## In2Cu3Ni (P-3m1, No. 164), ε_biax = +1.2% in the (10-10) plane
DFT (PBEsol) results
volume: 14.3 Å³ per atom

## AlAsS4 (I-4, No. 82)
PET-OMAD-S+D3(BJ) (machine-learned potential) results
remark: doubtful: it relaxed to a cell whose proportions differ from the given one's by over 8%
volume: 21.2 Å³ per atom